Simulation summary

La3BeAlS7 (P63, No. 173); DFT (r2SCAN); m_e* in the ab plane 0.98 mₑ; conduction-band effective mass along c 2.4 mₑ